Formula & Space group & Case & Functional & Remark & Result & expt. \\
\hline
Na₂TlAs & P2₁/m, no. 11 & lithium atom occupying a sodium lattice site (Li_Na) (next to 4 As, 5 Na and 3 Tl), sublattice concentration 1/24 & r²SCAN & - & computed largest energy gap near the Fermi level 0.525 eV; computed highest occupied to lowest unoccupied eigenvalue gap 0.525 eV & - \\
CdInGaSe₂Te₂ & C2, no. 5 & sulfur atom occupying a selenium lattice site (S_Se), sublattice concentration 1/10 & r²SCAN & - & computed largest energy gap near the Fermi level 1.421 eV; computed highest occupied to lowest unoccupied eigenvalue gap 1.421 eV & - \\
ordered Hf₀.₆Zr₀.₄Se₂ & - & neutral hafnium-on-zirconium antisite (Hf_Zr) in a sheet, 30-atom host supercell & HSEsol & - & computed largest energy gap near the Fermi level 1.037 eV; computed highest occupied to lowest unoccupied eigenvalue gap 1.037 eV & - \\
ordered Si₀.₅Ge₀.₅ & P4̄m2, no. 115 & - & HSE & - & computed largest energy gap near the Fermi level 0.986 eV; computed highest occupied to lowest unoccupied eigenvalue gap 0.986 eV & Si0.5Ge0.5 (alloy, amorphous): optical gap 1.45 eV (film, hydrogenated a-Si,Ge:H, about 50 at.% Ge, glow discharge, Tauc plot) \\
Pb8Se3Te5 & Pmm2 & neutral Se vacancy (site 3 of 3), 32-atom cell & HSEsol & - & computed largest energy gap near the Fermi level 0.484 eV & - \\
Li₂SO₄ & Cmcm, no. 63 & - & r²SCAN & - & computed largest energy gap near the Fermi level 7.097 eV; computed highest occupied to lowest unoccupied eigenvalue gap 7.097 eV & - \\
ScSH & P6̄m2, no. 187 & yttrium atom occupying a scandium lattice site (Y_Sc), sublattice concentration 1/8 & HSE & - & computed largest energy gap near the Fermi level 1.879 eV; computed highest occupied to lowest unoccupied eigenvalue gap 1.879 eV & - \\
SnZnS2 & P63mc & - & r²SCAN+rVV10 & - & computed largest energy gap near the Fermi level 0.613 eV; computed highest occupied to lowest unoccupied eigenvalue gap 0.613 eV & - \\
ordered WS₀.₂₅Te₁.₇₅ & Cm, no. 8 & - & HISS & - & computed largest energy gap near the Fermi level 1.078 eV; computed highest occupied to lowest unoccupied eigenvalue gap 1.078 eV & - \\
ordered AlP₀.₆As₀.₄ & C2, no. 5 & neutral missing phosphorus atom (V_P) (site 2 of 2), 30-atom host supercell & HSE & - & computed largest energy gap near the Fermi level 0.932 eV; computed highest occupied to lowest unoccupied eigenvalue gap 0.632 eV; M_tot per cell 1 μ_B; largest local magnetic moment (spin contribution) 0.066 μ_B & - \\
GaAl6As6Sb & R3m & neutral Ga-on-As antisite (site 6 of 6), 42-atom cell & r²SCANh & doubtful: the moment doesn't fit the electron count, so bands are partly filled on this k-mesh & computed largest energy gap near the Fermi level 0.270 eV; computed highest occupied to lowest unoccupied eigenvalue gap 0.000 eV; M_tot per cell 0.999 μ_B; largest local magnetic moment (spin contribution) 0.115 μ_B & - \\
Sb₂Se₂Te & R3m, no. 160 & - & r²SCAN0 & - & computed largest energy gap near the Fermi level 1.389 eV; computed highest occupied to lowest unoccupied eigenvalue gap 1.389 eV & - \\
In₂GaAl₃N₆ & R3, no. 146 & - & HSE & - & computed largest energy gap near the Fermi level 2.720 eV; computed highest occupied to lowest unoccupied eigenvalue gap 2.720 eV & - \\
CsScS₂ & R3̄m, no. 166 & - & DSH & - & computed largest energy gap near the Fermi level 3.326 eV; computed highest occupied to lowest unoccupied eigenvalue gap 3.326 eV & - \\
ZnCr2GeO6 & R3 & - & vdW-DF-C09 & - & computed largest energy gap near the Fermi level 1.335 eV; computed highest occupied to lowest unoccupied eigenvalue gap 1.335 eV & - \\
Ag2GeTe3 & Cc & Si substituting for Ge, 1 in 6 & HSE & - & computed largest energy gap near the Fermi level 0.448 eV; computed highest occupied to lowest unoccupied eigenvalue gap 0.448 eV & undoped Ag2GeTe3 (phase not stated): band gap 0.25 eV (thermal gap, transport) \\